DFT results

According to r2SCAN, SrSc2IrO6 (P21) has a maximum local moment m_max of 0.43 μ_B, a saturation magnetic polarisation J_s of 0.00 T and a lowest energy among non-FM spin configurations, referenced to FM of -15 meV per magnetic atom.
According to HSE06, rhombohedral CoRhS3 (R-3) has a theoretical band-gap energy of 0.98 eV.
At the r2SCAN level, orthorhombic V5Mn2Zn3 (Pmm2) shows a ρ of 6.88 g/cc, a decomposition energy ΔE_d (compound minus competing phases) of 40 meV atom⁻¹, an atomisation energy per atom of 3.53 eV/atom and a DOS at E_F of 0.60 per eV per atom.
At the PBEsol level, trigonal Li2GaGe (P-3m1) shows a total magnetic moment per atom of 0.00 μB per atom.